| Crystal | Symmetry | System | Theory | Remark | Result | measured |
|---|---|---|---|---|---|---|
| Pb$_6$S$_5$Se | P$\bar{3}$m1, No. 164 | +4.5% biaxial strain in the (0001) plane, other dimensions held | revPBE | - | computed VBM–CBM gap 0.58 eV | - |
| cubic BaSnO$_3$ | - | -1% uniaxial strain along [111] | DFT-PBEsol | - | lowest ω$_{opt}$(Γ) (< 0 if imaginary) 123.8 cm-1 | - |
| InGaAlAs$_3$ | P3m1, No. 156 | - | PET-OMat-S (machine-learned potential) | - | V/N 25.6 Å³/atom | - |
| HfNbO₄ | P4̄m2, #115 | +1.5% uniaxial strain along [100], other dimensions held | PET-OMat-S (machine-learned potential) | - | strain energy E$_s$ 2.690 meV per atom; σ$_{uniaxial}$ (tensile > 0) 5.099 GPa | - |
| H2FeSeO5 | C2/c | - | RPBE+U | - | computed VBM–CBM gap 1.65 eV | - |
| GaB$_3$N$_2$As$_2$ | Pmm2, No. 25 | at 2 GPa | rVV10 | - | lattice constant a 3.174 Å; lattice constant b 6.368 Å; c-axis length 5.516 Å; mass density 4.171 g/cc; ⟨d$_{NN}$⟩ 1.639 Å; distance from arsenic to the closest atom in its first coordination shell 1.891 Å | - |
| ordered Mg$_{0.5}$Zn$_{0.5}$O | R$\bar{3}$m, No. 166 | +1.5% biaxial strain in the (0001) plane | SevenNet-l3i5 (machine-learned potential) | - | V/N 10.1 Å³/atom | - |
| monoclinic Ge₂Si₂TaZr | C2, No. 5 | - | rSCAN | - | density of states within about 0.2 eV of the Fermi energy 0.245 states/eV per atom | - |
| ordered Si$_{0.5}$Ge$_{0.5}$ | P$\bar{6}$m2, No. 187 | +2% uniaxial strain along [11-20], other dimensions held | DFT-HSE06 | doubtful: the step to a band edge, which was taken from another method's bands, may not hold here | computed VBM–CBM gap 0.83 eV | Si0.5Ge0.5 (alloy, amorphous): optical gap 1.45 eV (film, hydrogenated a-Si,Ge:H, about 50 at.% Ge, glow discharge, Tauc plot) |
| CaCdFe$_4$O$_8$ | R3m, No. 160 | - | PBE+U | - | magnetization M 0.71 μB per atom | - |
| Nb$_2$CGa MAX phase | - | - | r2SCAN+SOC | - | computed VBM–CBM gap 0.00 eV | - |
| ordered Ga$_{0.75}$Al$_{0.25}$P$_{0.75}$As$_{0.25}$ | Cm, No. 8 | +1% biaxial strain in the (001) plane | DFT-r2SCAN | - | orientationally averaged effective hole mass (harmonic average) 0.228 mₑ | - |
| WMoN2 | Pmc21 | +1.5% biaxial strain in the (100) plane | LAK | - | density of states within about 0.2 eV of the Fermi energy 0.343 states/eV per atom | - |
| PbBi$_2$Te$_4$ | - | 2D sheet | DFT-PBEsol | - | average in-plane Young's modulus of the sheet 69.52 N/m | - |
| Sr$_2$NbZrO$_6$ | P4/mmm, No. 123 | - | SevenNet-l3i5 (machine-learned potential) | - | V/N 14.2 Å³/atom | - |
| CuCdS$_2$ | P$\bar{4}$m2, No. 115 | - | DFT-r2SCAN | - | density of states within about 0.2 eV of the Fermi energy 0.800 states/eV per atom; avg. Fermi velocity v$_F$ 2.915 10⁵ m/s | - |
| BaNi$_2$V$_2$O$_8$ | R$\bar{3}$, No. 148 | - | PW91 | - | magnetization M 0.00 μB per atom | - |
| Co$_2$PBi | P$\bar{6}$m2, No. 187 | - | DFT-PBEsol | - | density of states within about 0.2 eV of the Fermi energy 0.463 states/eV per atom; avg. Fermi velocity v$_F$ 4.539 10⁵ m/s | - |
| BAlNP | R3m, No. 160 | - | SevenNet-l3i5 (machine-learned potential) | - | V/N 11.5 Å³/atom | - |
| TiGe$_2$TaO$_6$ | P4/mmm, No. 123 | - | DFT (LDA) | - | density of states within about 0.2 eV of the Fermi energy 0.320 states/eV per atom | - |
| GaTaO$_4$ | Cmc2$_1$, No. 36 | -1% biaxial strain in the (010) plane | PET-OMat-S (machine-learned potential) | - | strain energy E$_s$ 1.412 meV per atom; average in-plane stress (tensile positive) -1.840 GPa | - |
| PbSi$_2$CGe$_2$ | P3m1, No. 156 | +0.8% biaxial strain in the (0001) plane | rVV10 | - | density of states within about 0.2 eV of the Fermi energy 0.254 states/eV per atom; strain energy E$_s$ 1.110 meV per atom; average in-plane stress (tensile positive) 1.290 GPa | - |
| TaMoS$_4$ | Pm, No. 6 | +1.2% biaxial strain in the (001) plane | PBE+D3(BJ) | - | density of states within about 0.2 eV of the Fermi energy 0.433 states/eV per atom; strain energy E$_s$ 3.787 meV per atom; average in-plane stress (tensile positive) 3.042 GPa | - |
| Fe$_3$MnPtNi | P4mm, No. 99 | -1.5% biaxial strain in the (001) plane | DFT-PBEsol | doubtful | density of states within about 0.2 eV of the Fermi energy 0.871 states/eV per atom; spin polarisation in the vicinity of the Fermi level 1.83 %; maximum local spin moment 2.594 μ_B; strain energy E$_s$ 6.495 meV per atom; average in-plane stress (tensile positive) -6.088 GPa | - |